DFT results

[DFT (LDA)] Ga4N3As (Pmm2): DOS near EF (about ±0.2 eV) = 0.077 states/eV per atom
[GW (G0W0 from HSE06)] Ba3SrNb2O9 (P-3m1), under uniaxial strain of +2% in the [11-20] direction: computed direct band gap = 4.995 eV
[DFT (r2SCAN)] ordered RbNa0.5Li0.5Se (P-4m2): V/N = 29.0 A^3/atom
[hybrid DFT (HSE06)] Ni4Au (C2/m), constrained to the Pt4Au lattice: magnetic moment = 0.79 μB/atom
[PET-OMAD-S (machine-learned potential)] Ga6N2SbAs3 (P1): Voigt–Reuss–Hill shear modulus = 47.33 GPa, Hill-averaged Young's modulus = 119.0 GPa, maximum phonon frequency at Γ (simulation cell) = 573.0 cm^-1, Ga3NAs2–Ga3NSb2 mixing energy (Imm2 endmembers as reference) = 12.34 meV/atom, Poisson's ratio (Hill) = 0.257, longitudinal wave speed cL in a polycrystal = 5.000 km s⁻¹
[HISS] AuSn (Fm-3m): computed bandgap = 0.00 eV [measured: AuSn (B8_1, P63/mmc): band gap = 0 eV (a metal, no gap)]
[r2SCAN+D3(BJ)] LaHBrI (R3m), P = 1 GPa: computed direct band gap = 3.678 eV
[SCAN+rVV10] ordered SnS1.5Te0.25Se0.25 (Pm): formation enthalpy = -0.40 eV atom⁻¹
[DFT (r2SCAN)] Zr2CoSi2 (C2/m), under uniaxial strain of -3% in the [100] direction: DOS near EF (about ±0.2 eV) = 0.630 states/eV per atom, strain energy per atom = 10.14 meV/atom, axial stress under uniaxial loading (tensile positive) = -6.972 GPa
[PET-OMat-S (machine-learned potential)] Y2ZnPt3 (R-3m): formation enthalpy = -1.03 eV atom⁻¹
[DFT (r2SCAN)] Li6OTe2 (P-3m1): direction-averaged hole mass mh (harmonic mean) = 0.482 m_e
[DFT (PBEsol)] Nb2CSb MAX phase (P6_3/mmc): V/N = 15.5 A^3/atom